Ca3Al2Ge3O12 (C2)
functional: r2SCAN
cell volume per atom: 12 Å^3/atom

LuY6SbSe7 (F-43m)
functional: r2SCAN
formation energy: -2.0 eV atom⁻¹

inverse spinel SnMg2O4 (Imma, no. 74), bands: hse06, direction: fastest, kelvin: 300, field: 100, length: 50
functional: ensemble Monte Carlo (on r2SCAN's valleys corrected by HSE06)
peak electron drift velocity: 2.47 10⁷ cm/s
field E at which electron v_d reaches 90% of v_max: 440 kV/cm
field E_p at the maximum of the electron velocity-field characteristic: 600 kV/cm
percentage fall in electron velocity from its maximum on doubling the field: 26 %
electron v_d (100 kV/cm): 1.22 10⁷ cm/s
ensemble-averaged electron energy at a field strength of 100 kV/cm: 0.055 eV

AgBS2 (I-42d, no. 122)
functional: ensemble Monte Carlo (on r2SCAN's valleys corrected by HSE06)
average electron transit velocity for the first 50 nm traveled in a 100 kV/cm field: 1.81 10⁷ cm/s
electron v_d (100 kV/cm): 1.62 10⁷ cm/s

HgAs2 (P-3m1), (0001) surface
functional: r2SCAN
surface energy σ: 0.1 J/m2

Al4InTl4CsGe5O20 (P-4, no. 81)
functional: HSE06
remark: without LO-TO splitting
highest optical phonon frequency at Γ: 963 cm-1

Fe3Mn3Si2 (R3m, no. 160)
functional: r2SCAN
incompressibility: 138 GPa

PdS2 (C2/c, no. 15), temperature: 600, bands: hse06, carriers: electrons, doping: 19
functional: phonons at Γ and the response to a field (r2SCAN+rVV10)
static dielectric constant ε_s (AMSET input): 18.7
effective polar phonon energy: 22 meV

Pd4NiO5 (P42/m, no. 84), temperature: 300
functional: Boltzmann equation in the hybrid HSE06
remark: without scattering by spins, k-mesh untested
average lattice thermal conductivity at room temperature from the Boltzmann transport equation (HSE06): 58.98 W m-1 K-1
phonon thermal conductivity κ_ph in the direction where it is lowest, from the Boltzmann equation with HSE06 at room temperature: 56.75 W m-1 K-1
HSE06 Boltzmann-transport lattice thermal conductivity anisotropy (highest/lowest direction) at room temperature: 1.12

PbTe2 (Pa-3, no. 205)
functional: r2SCAN+rVV10
incompressibility: 35 GPa

Re3MoO8 (P2, no. 3)
functional: PBEsol
net magnetization: 0.0 μB per atom

(211)-oriented Ga2GeS surface (I-42d, no. 122)
functional: r2SCAN
surface energy σ: 0.7 J/m2

Rh5RbS8 (C2/m, no. 12)
functional: r2SCAN
modulus of rigidity (G): 36 GPa
modulus of elasticity in tension: 93 GPa

ZnSiCO (R3m, no. 160)
functional: r2SCAN
modulus of rigidity (G): 111 GPa
modulus of elasticity in tension: 279 GPa

PdCuTe2 (P-3m1, no. 164)
functional: PBEsol
net magnetization: 0.0 μB per atom

Pd2InSn (Fm-3m)
functional: r2SCAN
mass per unit volume: 10.37 g/cm3
energy above the convex hull of competing phases: 95 meV/atom
E_coh: 3.91 eV atom⁻¹
D(E_F): 0.29 per eV per atom